Within HSE06 on r2SCAN geometries, a Ga atom (bonded to 4 O; 3.97 Å from the defect) at an O vacancy holding two H (charge 0; as two H on metals; the missing O was bonded to 2 In and 1 Ga; nearest metals Ga at 1.7 Å, In at 2.0 Å, In at 2.4 Å, Ga at 3.3 Å and Zn at 3.8 Å) in amorphous InGaZnO4 of low density (4.75 g/cm³) (remark: such values missed their lab check; a learned potential made the glass) is found to have a quadrupole interaction constant C_Q of the ⁷¹Ga nucleus of 18.9 MHz.